Computed values

SiTe (Cmc21) was studied in r2SCAN+rVV10, where its density equals 4.50 g cm⁻³, its ΔE vs. competing phases equals 59 meV atom⁻¹ and its cohesive energy equals 3.67 eV per atom.
Experiment gives LuVO4 (I41/amd) a thermal conductivity of 9.77 W/(m K) (zircon type, along c). zircon-type lutetium vanadate was studied in DFT-r2SCAN, where its lattice thermal conductivity κ<sub>a</sub> at 300 K from r2SCAN BTE calculations equals 6.40 W/m·K, its b-axis lattice thermal conductivity at 300 K from the Boltzmann transport equation with r2SCAN equals 6.40 W/m·K, its lattice contribution to the c-axis thermal conductivity at 300 K from Boltzmann transport theory at the r2SCAN level equals 7.71 W/m·K, its phonon mean free path at which the normalized cumulative κ<sub>L</sub> reaches 0.5 (BTE with r2SCAN, T = 300 K) equals 27.6 nm, its mean κ<sub>lat</sub> at 300 K with no phonon–isotope scattering (r2SCAN phonon BTE) equals 6.84 W/m·K and its Γ<sub>4ph</sub>/Γ<sub>total</sub> of heat-carrying phonons at 300 K (r2SCAN, BTE) equals 7.1 %.
monoclinic ZnMg<sub>2</sub>Te<sub>3</sub> (No. 9) was studied in r2SCAN+rVV10, where its lattice thermal conductivity κ<sub>a</sub> at 300 K from r2SCAN BTE calculations equals 10.41 W/m·K, its b-axis lattice thermal conductivity at 300 K from the Boltzmann transport equation with r2SCAN equals 9.39 W/m·K, its lattice contribution to the c-axis thermal conductivity at 300 K from Boltzmann transport theory at the r2SCAN level equals 10.42 W/m·K, its phonon mean free path at which the normalized cumulative κ<sub>L</sub> reaches 0.5 (BTE with r2SCAN, T = 300 K) equals 250.5 nm, its mean κ<sub>lat</sub> at 300 K with no phonon–isotope scattering (r2SCAN phonon BTE) equals 10.26 W/m·K and its Γ<sub>4ph</sub>/Γ<sub>total</sub> of heat-carrying phonons at 300 K (r2SCAN, BTE) equals 18.0 %.
In experiments on Bi2Se3 (R-3m), the band gap is 0.3 eV (rhombohedral, single crystal). rhombohedral dibismuth triselenide (No. 166) was studied in DFT-HSE06, where its theoretical smallest direct band-gap energy E<sub>g</sub>,dir equals 0.88 eV.
monoclinic MnNa<sub>2</sub>O<sub>3</sub> (No. 12) was studied in HSE06 with independent particles, at long wavelengths, where its static birefringence Δn (HSE06, IPA) equals 0.173 and its HSE06 independent-particle refractive index in the long-wavelength limit equals 2.06.
orthorhombic In<sub>2</sub>IrLa<sub>5</sub> (No. 55) was studied in r2SCAN+rVV10, where its theoretical band-gap energy equals 0.00 eV.
Within DFT-r2SCAN, CrP (Pnma) is found to have a shear modulus of 92 GPa and a modulus of elasticity of 204 GPa.
Within DFT-r2SCAN, tetragonal Cd<sub>2</sub>Hg (100) (No. 139) is found to have an electron work function of 4.02 eV.
tetragonal Ga<sub>2</sub>Cu<sub>9</sub>Y (No. 141) was studied in DFT-r2SCAN, where its total magnetic moment per atom equals 0.00 μB/atom.
orthorhombic GaZnAgTe<sub>3</sub> (No. 20) (temperature: 300) was studied in r2SCAN+rVV10, where its lattice thermal conductivity along the most conductive direction at 300 K (BTE, r2SCAN) equals 2.96 W/m·K, its mean κ<sub>lat</sub> at 300 K with no phonon–isotope scattering (r2SCAN phonon BTE) equals 2.67 W/m·K, its Γ<sub>4ph</sub>/Γ<sub>total</sub> of heat-carrying phonons at 300 K (r2SCAN, BTE) equals 22.1 %, its phonon mean free path at which the normalized cumulative κ<sub>L</sub> reaches 0.5 (BTE with r2SCAN, T = 300 K) equals 94.4 nm, its lattice thermal conductivity κ<sub>a</sub> at 300 K from r2SCAN BTE calculations equals 2.11 W/m·K and its b-axis lattice thermal conductivity at 300 K from the Boltzmann transport equation with r2SCAN equals 2.88 W/m·K.
Experimentally, ThS (Fm-3m) has a band gap of 0 eV (a metal, no gap). Within DFT-r2SCAN, cubic thorium monosulphide (No. 225) is found to have a theoretical band-gap energy of 0.00 eV.
Within AMSET without the carriers' screening of phonons (r2SCAN's bands fitted to HSE06's, with spin-orbit coupling), tetragonal potassium monouranate (No. 139) is found to have an AMSET electron drift mobility at T = 900 K of 0.0 cm² V⁻¹ s⁻¹, a maximum n-type power factor at 900 K (AMSET) of 1.2 μW/(cm K²), an n-type Seebeck coefficient S (10¹⁹ cm⁻³, 900 K, AMSET) of -531 uV/K, a peak n-type ZT at 900 K with an assumed lattice thermal conductivity of 0.10, an AMSET electron mobility along the second-best axis at 900 K of 1 cm² V⁻¹ s⁻¹ and an electron POP scattering rate at 900 K (undoped crystal) of 1298.4 per ps.